* Zr6SiGeO16 (C2): DFT (PBEsol) average electron effective mass 1.54 mₑ
* Sr-Al compound SrAl4 (I4/mmm): DFT (PBEsol) electronic DOS in a window of about ±0.2 eV centered on the Fermi energy 0.256 states/eV per atom
* PbSi2N4 (Cc): revPBE+D3(BJ) calculated direct band gap 1.187 eV
* ordered Ga0.5Al0.5P (P3m1), P3m1 ordered phase, 25% dissimilar pairs: GFN1-xTB (tight binding) energy measured from that of the P3m1 ordering with an unlike-pair fraction of 38% 8.602 meV per atom
* ordered Mg0.25Zn0.75O (Cm), biaxially strained by +2.4% in the (100) plane: MACE-MPA-0 (machine-learned potential) (remark: without LO-TO splitting) ω_max(Γ) 487 cm^-1
* Pt-Cu-Sn compound PtCuSn2 (Pnnm), biaxially strained by +1.5% in the (001) plane: DFT (PBE) atomic volume 20.3 A^3/atom
* AuCuSn2 (Imm2): SevenNet-0 (machine-learned potential) incompressibility 73 GPa
* Cs4V2S5 (cesium vanadium sulfide) (Cm): DFT (PBEsol) atomic volume 39.8 A^3/atom
* Ge2MoCrTe6, sheet: DFT (r2SCAN) net magnetization 0.60 Bohr magnetons per atom
* macedonite (TiPbO3), (001) biaxial strain, ε∥ = +2.4%, ε⊥ = 0: GW (G0W0@PBE) calculated bandgap energy 3.48 eV
* ordered Mg0.4Zn0.6O (Imm2), biaxially strained by +1% in the (001) plane: MACE-MPA-0 (machine-learned potential) atomic volume 12.4 A^3/atom
* IrSi2 (iridium silicide) (Fm-3m), -2.4% uniaxial strain parallel to [001]: WC electronic DOS in a window of about ±0.2 eV centered on the Fermi energy 0.339 states/eV per atom, Fermi velocity averaged over the Fermi surface 8.084 10⁵ m/s